bilayer α-In2Se3 with AbBcA BaCcB stacking (tetrahedral sides facing away from each other), biaxial strain of -2%, stacking sequence read from the bottom up, capital letters denote anions; HSE06 on r²SCAN+rVV10 geometries (remark: not checked against measurements; a layer's own planes slip at some shifts, so it may keep its form only by symmetry); mean electrostatic potential at the upper layer's atoms minus the lower's 12.6 mV